DFT results

With DFT (r2SCAN), we obtain for an O atom (bonded to 1 Ga and 2 Zn; 2.85 Å from the defect) at an O vacancy holding one H (charge +1; as H on metal; the missing O was bonded to 2 Ga and 1 Zn; nearest metals Ga at 1.8 Å, Zn at 2.0 Å, Ga at 2.8 Å, In at 2.9 Å and In at 3.4 Å) in InGaZnO4 in the amorphous state (remark: not checked against measurements; a learned potential made the glass; includes a lasting rearrangement of the glass; without the cell's charged background, about 0.2 eV higher per unit of positive charge; with the core hole its sign may differ) an initial-state contribution to the O 1s binding energy shift from the average over O atoms in the defect-free film of -0.68 eV and an initial-state ΔBE(O 1s) vs. the same atom without the defect of -0.01 eV.